Calculated properties

According to HSE06, GaGeTe3 (#36) has a computed band gap of 0.0 eV.

At the HSE06 level, CsLuS2 (#166) shows a computed band gap of 3.0 eV.

According to HSE06, Mn3VI8 (#166) has a computed band gap of 3.1 eV.

At the r²SCAN+rVV10 level, Ba3N2 (tribarium dinitride) (#164) shows a computed band gap of 0.0 eV.

According to HSE06, Ba2SiTe2Se2 (#11) has a computed band gap of 2.3 eV.

At the r2SCAN level, Nb3SiS6 (P6322) shows a computed band gap of 0.0 eV.

At the HSE06 level, C10H8Cl2CoN2 (#2) shows a computed band gap of 3.2 eV.

At the HSE06 level, Na6Cl5F (#12) shows a computed band gap of 6.3 eV.